Computed values

Q: What does PBEsol give for Sn replacing As in tetragonal La$_{2}$PdZnAs$_{2}$O$_{2}$ [P$\bar{4}$m2] (1 in every 8 substituted)?
A: The substitution energy is 0.44 eV.

Task: estimate the BEEF-vdW result for Co replacing Al (6-fold site) in rhombohedral Nb$_{6}$Al$_{7}$ [R$\bar{3}$m] (1 in every 28 substituted) (remark: doubtful: it includes the strain energy of another functional's geometry).
Answer: substitution energy -0.85 eV